monoclinic HfPt2Se8Sn (P2/m, monoclinic) | TASK | mean electron effective mass: 0.41 electron masses
tetragonal Ga4Mn3ReSi4 (I4mm, tetragonal) | r2SCAN | mean electron effective mass: 0.93 electron masses
rhombohedral Al4As3In3P4 (R3m, rhombohedral) | HSE06 | mean electron effective mass: 0.35 electron masses
CuGeNO (Pmmn) | r2SCAN | mean electron effective mass: 0.30 electron masses
tetragonal ordered Zn0.4Hg0.6Te (I-4m2, tetragonal) | HLE16 | mean electron effective mass: 0.05 electron masses
orthorhombic ordered Cs0.5Li0.5S (Imm2, orthorhombic) | GAM | mean electron effective mass: 0.65 electron masses
Rb2TeCl4I2 (I4/m) | r2SCAN | mean electron effective mass: 0.68 electron masses
tetragonal Al2Ca3O6 (I4/mmm, tetragonal) | PBEsol | mean electron effective mass: 0.56 electron masses
rhombohedral CGaOY (R-3m, rhombohedral) | r2SCAN | mean electron effective mass: 0.53 electron masses
SrTiIrGa (F-43m) | r2SCAN | mean electron effective mass: 0.94 electron masses
Cu2CdSiS2Te2 (C2) | r2SCAN | mean electron effective mass: 0.15 electron masses
BeHgZn2S4 (R3m) | r2SCAN+rVV10 | mean electron effective mass: 0.21 electron masses